We ran B2GP-PLYP-D3(BJ)//ωB97X-D3(BJ) on Cl⁺ fragment ion production via e⁻ + RhF2Cl → RhF2 + Cl⁺ + 2e⁻ in the gas phase (remark: not checked against measurements) and found that its 0 K thermochemical threshold energy is 14.87 eV.
When the gas-phase dissociative electron attachment e⁻ + CuCp(CNMe) → CuCp + CNMe⁻ (as loosely held pieces) (CNMe: methyl isocyanide) is calculated with PBE0-D3(BJ)//ωB97X-D3(BJ) (remark: not checked against measurements), the 0 K thermochemical threshold energy is 2.58 eV.
We ran r²SCAN-D4//ωB97X-D3(BJ) on the gas-phase dissociative ionization e⁻ + TeF3 → TeF2⁺ + F + 2 e⁻ (remark: not checked against measurements) and found that its 0 K thermochemical threshold energy is 12.60 eV.
When the gas-phase dissociative ionization e⁻ + SiF(OMe)3 → SiF(OMe)2⁺ + OCH3 + 2 e⁻ is calculated with PBE0-D3(BJ)//ωB97X-D3(BJ) (remark: not checked against measurements), the 0 K thermochemical threshold energy is 12.01 eV.
We ran ωB97M-V//ωB97X-D3(BJ) on dissociative electron ionisation of an isolated CuCl(C2H4) molecule into Cu(C2H4)⁺, atomic chlorine and 2 outgoing electrons (remark: not checked against measurements) and found that its 0 K thermochemical threshold energy is 10.95 eV.
We ran r²SCAN-D4//ωB97X-D3(BJ) on the gas-phase dissociative ionization e⁻ + CuCl(NMe3) → CuCl + NMe3⁺ + 2 e⁻ (remark: not checked against measurements) and found that its 0 K thermochemical threshold energy is 9.56 eV.
We ran ωB97M-V//ωB97X-D3(BJ) on the gas-phase dissociative electron attachment e⁻ + Rh(C5Me5)(C2H4) → Rh(C2H4) + C5Me5⁻ (remark: not checked against measurements) and found that its 0 K thermochemical threshold energy is 1.88 eV.
We ran PBE0-D3(BJ)//ωB97X-D3(BJ) on the gas-phase dissociative electron attachment e⁻ + CF2CFCF2 → C2F3⁻ + CF2 (parent molecule: pentafluoroallyl radical) (remark: not checked against measurements) and found that its 0 K thermochemical threshold energy is 1.44 eV.
We ran B2GP-PLYP-D3(BJ)//ωB97X-D3(BJ) on dissociative electron ionisation of an isolated Si(O)H molecule into SiO⁺, atomic hydrogen and 2 outgoing electrons (remark: not checked against measurements) and found that its 0 K thermochemical threshold energy is 12.52 eV.
When the gas-phase dissociative ionization e⁻ + HfCp2F2 → HfCp2F⁺ + F + 2 e⁻ is calculated with PBE0-D3(BJ)//ωB97X-D3(BJ) (remark: not checked against measurements), the 0 K thermochemical threshold energy is 11.89 eV.
When the gas-phase dissociative ionization e⁻ + CuH(acac) → CuH⁺ + acac + 2 e⁻ (acac: acetylacetonato) is calculated with ωB97M-V//ωB97X-D3(BJ) (remark: not checked against measurements), the 0 K thermochemical threshold energy is 11.89 eV.
We ran r²SCAN-D4//ωB97X-D3(BJ) on the Fe(CO)3⁻ + NH3 channel of dissociative attachment to Fe(CO)3(NH3) in the gas phase (remark: not checked against measurements; a ground state's spin is unsure) and found that its 0 K thermochemical threshold energy is -0.58 eV.